According to ωB97M-V//ωB97X-D3(BJ), the reaction ReI3(g) + e⁻ → ReI2⁻(g) + I(g) (remark: not checked against measurements) has an Eth (thermochemical, 0 K) of -0.57 eV. At the CCSD(T)//ωB97X-D3(BJ) level, the gas-phase dissociative ionization e⁻ + SiF2(OH) → SiF(OH) + F⁺ + 2 e⁻ (remark: not checked against measurements) shows an Eth (thermochemical, 0 K) of 21.84 eV. According to B2GP-PLYP-D3(BJ)//ωB97X-D3(BJ), the gas-phase dissociative ionization e⁻ + SiMe3(NHSiMe3) → SiMe2(NHSiMe3) + CH3⁺ + 2 e⁻ (remark: not checked against measurements) has an Eth (thermochemical, 0 K) of 13.61 eV. At the B2GP-PLYP-D3(BJ)//ωB97X-D3(BJ) level, the gas-phase dissociative ionization e⁻ + MnMe(CO)3 → MnMe(CO)2⁺ + CO + 2 e⁻ (remark: not checked against measurements; a ground state's spin is unsure) shows an Eth (thermochemical, 0 K) of 8.06 eV. At the CCSD(T)//ωB97X-D3(BJ) level, the reaction GeClBr3(g) + e⁻ → GeClBr2⁻(g) + Br(g) (remark: not checked against measurements) shows an Eth (thermochemical, 0 K) of -0.73 eV. According to r2SCAN-D4//ωB97X-D3(BJ), the gas-phase ion-pair formation e⁻ + InMeF2 → InF2⁻ + CH3⁺ + e⁻ (remark: not checked against measurements) has an Eth (thermochemical, 0 K) of 9.56 eV. At the ωB97M-V//ωB97X-D3(BJ) level, the gas-phase dissociative electron attachment e⁻ + RuCpH(CO)2 → RuCpH(CO)⁻ + CO (remark: not checked against measurements) shows an Eth (thermochemical, 0 K) of 0.90 eV. According to r2SCAN-D4//ωB97X-D3(BJ), the gas-phase dissociative ionization e⁻ + Zr(NMe2)2(OH)2 → Zr(NMe2)2(OH)⁺ + OH + 2 e⁻ (remark: not checked against measurements) has an Eth (thermochemical, 0 K) of 10.73 eV. At the r2SCAN-D4//ωB97X-D3(BJ) level, the reaction MnI(CO)4(g) + e⁻ → Mn(CO)4⁻(g) + I(g) (remark: not checked against measurements; the double hybrid and the other functionals disagree) shows an Eth (thermochemical, 0 K) of 0.28 eV. According to r2SCAN-D4//ωB97X-D3(BJ), the gas-phase dissociative ionization e⁻ + SnCl2(OMe) → SnCl(OMe)⁺ + Cl + 2 e⁻ (remark: not checked against measurements) has an Eth (thermochemical, 0 K) of 11.17 eV. At the ωB97M-V//ωB97X-D3(BJ) level, the gas-phase ion-pair formation e⁻ + Zn(tBu) → Zn⁺ + tBu⁻ + e⁻ (remark: not checked against measurements) shows an Eth (thermochemical, 0 K) of 9.77 eV. According to CCSD(T)//ωB97X-D3(BJ), the reaction PH2(NH2)(g) + e⁻ → PH(NH2)(g) + H⁻(g) (remark: not checked against measurements; a structure keeps a stray imaginary mode) has an Eth (thermochemical, 0 K) of 2.46 eV.